HSE06 gives triclinic Si5Ge3 (#1) a ΔH_mix from the Ia-3 end members Si and Ge of 16.25 meV atom⁻¹.